When a missing Ga atom next to an In substitutional on Ga in wurtzite GaN (space group P6$_3$mc) (in the lowest form on its migration path) is calculated with hybrid DFT (HSE06) (remark: a rival form or path lies close; not checked against measurements), the algebraically smallest eigenvalue of P$_{ij}$, the elastic dipole tensor, in the -3 charge state with E$_F$ at the valence-band edge (positive if the crystal expands) is 13.3 eV, the elastic dipole tensor, middle principal component, q = -3, E$_F$ at VBM, positive if the defect expands the lattice is 13.7 eV and the maximum principal elastic dipole, charge -3, E$_F$ − E$_{VBM}$ = 0 (positive for expansion) is 18.3 eV. We ran DFT (r2SCAN) on a Si substitutional on Hf in m-HfO$_2$ (in its lowest form at each charge) (remark: the supercell may bias an open shell's anisotropy; not checked against measurements) and found that its algebraically smallest eigenvalue of P$_{ij}$, the elastic dipole tensor, in the -1 charge state with E$_F$ at the valence-band edge (positive if the crystal expands) is -0.8 eV, its elastic dipole tensor, middle principal component, q = -1, E$_F$ at VBM, positive if the defect expands the lattice is 5.5 eV and its maximum principal elastic dipole, charge -1, E$_F$ − E$_{VBM}$ = 0 (positive for expansion) is 8.7 eV.